DFT results

According to r2SCAN, Cu-site In in chalcopyrite CuGaTe2 (substituted fraction x = 1/8) has a cell parameter a of 6.114 angstrom, a c of 12.20 angstrom, a mean distance between the dopant and its 4 nearest neighbours of 2.893 angstrom and a change in average atomic volume of 4.301 %.
At the r2SCAN level, Nb-site Bi in NbVO5 in Pnma (substituted fraction x = 1/4) shows a cell parameter a of 11.93 angstrom, a length of lattice vector b of 5.515 angstrom, a c of 6.958 angstrom, a mean distance between the dopant and its 6 nearest neighbours of 2.070 angstrom and a change in average atomic volume of -0.901 %.
At the r2SCAN level, Ca2Au4Ga3Sn in P-4m2 shows a cell parameter a of 4.429 angstrom and a c of 10.80 angstrom.
At the r2SCAN level, In-site Pb in Yb2Pd2In in P4/mbm (substituted fraction x = 1/6) shows a cell parameter a of 7.529 angstrom, a c of 3.852 angstrom, a mean distance between the dopant and its 4 nearest neighbours of 3.043 angstrom and a change in average atomic volume of 0.352 %.
According to HSE06, Te-site Bi in K3NbSe2Te2 in Fmm2 (substituted fraction x = 1/8) has a cell parameter a of 10.82 angstrom, a length of lattice vector b of 12.76 angstrom, a c of 8.696 angstrom, a mean distance between the dopant and the closest atom of 2.757 angstrom and a change in average atomic volume of 0.984 %.
According to HSE06, BaNaSF in P4/nmm has a cell parameter a of 4.309 angstrom, a c of 9.735 angstrom, a crystallographic density D_x of 3.883 g/cm3, an average nearest-neighbor distance of 2.703 angstrom and a mean bond length at the S site for 4-fold coordination of 2.766 angstrom.
According to r2SCAN, Au3Ag5In4 in P3m1 has a cell parameter a of 3.180 angstrom and a c of 26.86 angstrom.
According to r2SCAN, Rh-site Cu in MgRhPtAl in F-43m (substituted fraction x = 1/8) has a cell parameter a of 6.102 angstrom, a mean distance between the dopant and its 8 nearest neighbours of 2.640 angstrom and a change in average atomic volume of 0.198 %.
At the r2SCAN+rVV10 level, Sb-site Fe (site 2 of 3) in SbTe in P-3m1 (substituted fraction x = 1/24) shows a cell parameter a of 4.274 angstrom, a c of 24.13 angstrom, a mean distance between the dopant and its 6 nearest neighbours of 2.861 angstrom and a change in average atomic volume of -1.712 %.
According to r2SCAN, NaLiBa2H6 in P4/mmm has a cell parameter a of 4.134 angstrom and a c of 8.202 angstrom.
According to r2SCAN, Se-site C in rock-salt ScSe in Fm-3m (substituted fraction x = 1/16) has a cell parameter a of 5.432 angstrom, a mean distance between the dopant and its 6 nearest neighbours of 2.310 angstrom and a change in average atomic volume of -1.578 %.
At the HSE06 level, V substituting for P (site 1 of 5) in BeP2 in C2/c (1 in 16) shows a cell parameter a of 10.07 angstrom, a length of lattice vector b of 10.04 angstrom, a c of 7.960 angstrom, a mean distance between the dopant and its 4 nearest neighbours of 2.417 angstrom and a change in average atomic volume of 1.958 %.
According to r2SCAN, RbCdInCl6 in P312 has a cell parameter a of 6.712 angstrom, a c of 7.309 angstrom, a crystallographic density D_x of 3.060 g/cm3, an average nearest-neighbor distance of 2.633 angstrom and a shortest nearest-neighbor distance of 2.537 angstrom.
At the r2SCAN level, Nb-site Ta in TiNbWO8 in Amm2 (substituted fraction x = 1/4) shows a cell parameter a of 3.831 angstrom, a length of lattice vector b of 6.616 angstrom, a c of 10.16 angstrom, a mean distance between the dopant and its 7 nearest neighbours of 2.030 angstrom and a change in average atomic volume of 0.186 %.
At the r2SCAN level, Cd-site Al in NaCuCdS2 in P3m1 (substituted fraction x = 1/9) shows a cell parameter a of 3.952 angstrom, a c of 7.418 angstrom, a mean distance between the dopant and its 4 nearest neighbours of 2.277 angstrom and a change in average atomic volume of 0.190 %.
At the r2SCAN+rVV10 level, Se-site Sb in ordered MoS0.5Se0.5Te in P1 (substituted fraction x = 1/6) shows a cell parameter a of 3.408 angstrom, a length of lattice vector b of 5.884 angstrom, a c of 7.116 angstrom, a mean distance between the dopant and its 3 nearest neighbours of 2.742 angstrom and a change in average atomic volume of 0.022 %.
According to r2SCAN, ordered In0.875Ga0.125P0.375As0.625 in P1 has a cell parameter a of 4.225 angstrom, a length of lattice vector b of 7.318 angstrom and a c of 14.65 angstrom.
At the r2SCAN level, Zr5FeZn4 in P4/mmm shows a cell parameter a of 3.305 angstrom, a c of 16.50 angstrom, a crystallographic density D_x of 7.127 g/cm3, an average nearest-neighbor distance of 2.849 angstrom and a shortest nearest-neighbor distance of 2.795 angstrom.
According to r2SCAN, MoRh3Zn2 in P4/mmm has a cell parameter a of 2.846 angstrom, a c of 10.15 angstrom, a crystallographic density D_x of 10.81 g/cm3, an average nearest-neighbor distance of 2.610 angstrom and a shortest nearest-neighbor distance of 2.575 angstrom.
At the r2SCAN level, Sb substituting for Nb (site 2 of 2) in Zr3TaNb2N6 in P3m1 (1 in 8) shows a cell parameter a of 3.086 angstrom, a c of 16.69 angstrom, a mean distance between the dopant and its 6 nearest neighbours of 2.413 angstrom and a change in average atomic volume of 1.483 %.
According to r2SCAN, WInO4 in Cmmm has a cell parameter a of 6.771 angstrom, a length of lattice vector b of 7.001 angstrom and a c of 3.046 angstrom.
According to HSE06, Cu-site Rh in delafossite YCuO2 in R-3m (substituted fraction x = 1/7) has a cell parameter a of 3.535 angstrom, a c of 17.14 angstrom, a mean distance between the dopant and its 2 nearest neighbours of 1.909 angstrom and a change in average atomic volume of 0.808 %.
At the r2SCAN level, A-La2O3 shows a cell parameter a of 3.935 angstrom and a c of 6.127 angstrom. In experiments on it, a = 3.95, c = 6.15 Å (La2O3 type).
At the r2SCAN level, Nb8AgAu23 in I4mm shows a cell parameter a of 8.228 angstrom and a c of 16.52 angstrom.